Calculations on Si(100)-(2×1), with one Cl on each dimer atom, after replacing 6.8 Cl per nm² by F (1.18 nm² cell) with HSE06//r2SCAN+rVV10 (remark: r2SCAN+rVV10 missed its lab check on level shifts) yield an E_HOMO of the slab (vs. vacuum level) of -7.08 eV and an E_CBM − E_vac of the slab of -5.41 eV.
Calculations on the etch step (*Ge)(*GeH)(*Si)Si(OH) + HBr(g) → (*GeH)(*Si)SiBr(OH) + *GeH (HBr breaking the Si-Ge back bond) on dimerized Si0.5Ge0.5(100) with OH at the Si end and H at the Ge end of each dimer, on alternating sides of the row (reacting Si initially bonded to O (1.66 Å), Si (2.36 Å), Ge (2.39 Å) and Ge (2.47 Å), breaking the 2.39 Å bond, cell area 1.22 nm²) with r2SCAN+rVV10 (remark: its k-points omit Γ, so the gap may be too wide; one random arrangement of the alloy) yield an E_HOMO − E_vac of the slab before reaction of -4.72 eV and a LUMO level of the slab before the etch step (E_vac = 0) of -3.24 eV.
Calculations on the etch step (*O)SnF3 + HCl(g) → *OH + SnClF3(g) (HCl breaking the last Sn-O back bond; once the site has reacted with 2 HF; Sn in place of the reacting Si atom; the site also has a dative bond to *OH) on OH-terminated SiO2(101) (α-cristobalite, single silanols, 4.9 OH nm⁻²) (periodic slab with a lateral area of 1.63 nm²) with r2SCAN+rVV10 yield an E_HOMO − E_vac of the slab before reaction of -8.69 eV, a LUMO level of the slab before the etch step (E_vac = 0) of -3.06 eV, a top of the slab's occupied states relative to vacuum at the end of the step, with any evolved gas removed of -8.13 eV and a lowest unoccupied orbital energy ε_LUMO of the slab relative to E_vac (post-step, any volatile product removed) of -1.56 eV.
With r2SCAN+rVV10, we obtain for the etch step (*N)2(*NH)SiF + HF(g) + NH3(g) → (*N)(*NH)SiF2 + *NH + NH3(g) (HF breaking the Si-N back bond (to *N), with NH3 as the proton's relay) on β-Si3N4(0001) with 6.0 OH and 6.0 NH per nm² (1.50 nm² cell) (remark: one edge is a state of the slab's back; the surface is metastable, as it has a lower form) an E_HOMO − E_vac of the slab before reaction of -6.56 eV, a LUMO level of the slab before the etch step (E_vac = 0) of -1.94 eV, a top of the slab's occupied states relative to vacuum at the end of the step, with any evolved gas removed of -6.57 eV and a lowest unoccupied orbital energy ε_LUMO of the slab relative to E_vac (post-step, any volatile product removed) of -1.93 eV.
With r2SCAN+rVV10, we obtain for initially clean m-HfO2(-111) with an adsorbed HCl density of 1.5 × 10¹⁴ cm⁻² (lateral cell area of 1.31 nm²) an E_HOMO of the slab (vs. vacuum level) of -6.93 eV and an E_CBM − E_vac of the slab of -2.45 eV.
With r2SCAN+rVV10, we obtain for a neutral C atom on Si's site in clean Si(001)-2×1, strained by −3.0% in its plane (periodic cell with a 2.22 nm² cross section) (remark: its k-points omit Γ, so the gap may be too wide) a highest occupied level of the slab (with C in the top atomic layer, relative to vacuum) of -5.23 eV, a lowest unoccupied level of the slab (with C in the top atomic layer, relative to vacuum) of -4.60 eV, a highest occupied level of the slab (with C in the second atomic layer, relative to vacuum) of -5.28 eV and a lowest unoccupied level of the slab (with C in the second atomic layer, relative to vacuum) of -4.63 eV.
With r2SCAN+rVV10, we obtain for the etch step (*Ge)2(*GeH)GeF + HF(g) + NH3(g) → (*Ge)(*GeH)GeF2 + *GeH + NH3(g) (HF breaking the Ge-Ge back bond, with NH3 as the proton's relay) on Ge(100)-(2×1), with one H on each dimer atom (1.28 nm² cell) (remark: its k-points omit Γ, so the gap may be too wide) an E_HOMO − E_vac of the slab before reaction of -5.22 eV, a LUMO level of the slab before the etch step (E_vac = 0) of -3.83 eV, a top of the slab's occupied states relative to vacuum at the end of the step, with any evolved gas removed of -5.46 eV and a lowest unoccupied orbital energy ε_LUMO of the slab relative to E_vac (post-step, any volatile product removed) of -4.05 eV.